DFT results

[DFT-PBEsol] ScCaSe2 (P4/nmm): volume = 22.1 Å³ per atom
[DFT-r2SCAN] Mn2CoGe (F-43m), Al substituting for Ge, 1 in 8 (remark: doubtful: the run may have ended in a false, metastable or unconverged electronic or spin state): lattice constant a = 5.948 Å, mean distance from the doped site to its 8 nearest neighbours = 2.589 Å, change in volume per atom = -0.057 %
[DFT-r2SCAN] ordered WSSe0.5Te0.5 (P3m1), substitutional arsenic on the tellurium site (site 2 of 2), substituted fraction x = 1/6 (remark: doubtful: it includes the strain energy of another functional's geometry): substitution energy = 0.16 eV
[PBEsol+DMFT] Fe3Mn(0001) slab (P6_3/mmc), 3.9 Å thick layer: largest lasting moment of a d shell in the paramagnet = 3.887 μB, largest instantaneous moment of a d shell = 3.972 μB
[DFT-r2SCAN] RuCrNb2N2(110) slab (P4mm), 4.3 Å thick layer: surface energy = 1.94 J/m²
[DFT-r2SCAN] Ti4RhCo (P4/mmm), (101) surface, 11.4 Å film: surface energy = 2.47 J/m²
[optPBE-vdW] ordered In0.1Ga0.1Al0.8As0.8Sb0.2 (Pm): hole mass (harmonic mean over directions) = 0.209 m_e, energy of mixing from InAl4As4Sb and GaAl4As4Sb in the R3m structure = -0.853 meV/atom
[DFT-r2SCAN] CrHf4N4 (I4/m): density = 12.44 g/cm³, mean distance to the nearest neighbour = 2.166 Å, lattice constant a = 6.968 Å, lattice constant c = 4.520 Å, mean distance from Hf to its 5 nearest neighbours = 2.230 Å
[DFT-r2SCAN] Sr2AsCl (R-3m), neutral arsenic interstitial, periodic cell with 28 atoms: largest shift of a host atom = 0.661 Å
[LAK] orthorhombic MgGeN2 (Pna21), Zn substituting for Ge, 1 in 8: net spin moment of the cell = 2 μB, largest spin moment on one atom = 0.372 μB
[DFT (LDA)] Y2SSe2 (Immm), (010) surface, 11.2 Å film: theoretical smallest direct gap = 1.236 eV
[DFT-PBEsol] VY2AsO8 (I-4m2), neutral yttrium vacancy (site 1 of 2), periodic cell with 36 atoms: net spin moment of the cell = 3.001 μB, largest spin moment on one atom = 0.326 μB
[DFT-r2SCAN] Pd4MoNb (Pmmm): density of states within about 0.2 eV of the Fermi level = 0.615 states/eV per atom
[r2SCAN+rVV10] InGaAs2 (R3), neutral As interstitial, 32-atom cell: theoretical gap between filled and empty levels = 0.000 eV
[DFT-r2SCAN] SnCuAg2Se4(100) slab (I-4), 5.9 Å thick layer: work function = 5.20 eV
[optB88-vdW] Ir2Zr2La(100) slab (I4/mmm), 4.5 Å thick layer: theoretical band gap = 0.00 eV
[DFT-r2SCAN] In2Ni6C (Fm-3m), neutral carbon interstitial, pure-element reservoirs, 36-atom supercell: formation energy = 0.85 eV
[DFT-PBEsol] Rh2Y5O12 (C2/m): density of states within about 0.4 eV of the Fermi level = 0.401 states/eV per atom, spin polarisation near the Fermi level = -24.86 %, shear modulus (Hill average) = 68.03 GPa, Young's modulus (Hill average) = 178.8 GPa, largest spin moment on one atom = 0.678 μB, Poisson's ratio (Hill average) = 0.315
[DFT-PBEsol] Y6C2NTe3, thin film exposing the (010) face, ~11 Å thick ({11-20} of the parent hexagonal lattice), outermost Te replaced by Se: density of states within about 0.2 eV of the Fermi level = 0.418 states/eV per atom
[DFT-r2SCAN] CuSc3 (Immm): formation energy = -0.11 eV per atom
[DFT-r2SCAN] VMo3S2Se6 (Pm) (remark: doubtful: it includes the strain energy of another functional's geometry): formation energy = -0.80 eV per atom
[DFT-r2SCAN] ordered LaP0.5As0.5(110) slab (P4/mmm), 12.1 Å thick layer: ionization energy = 3.82 eV
[r2SCAN+rVV10] GaNbO4 (C2/m), Sn substituting for Ga, 1 in 6: net spin moment of the cell = 1 μB, largest spin moment on one atom = 0.214 μB
[HSE12s] Cu4PdTa (F-43m): density of states within about 0.4 eV of the Fermi level = 0.353 states/eV per atom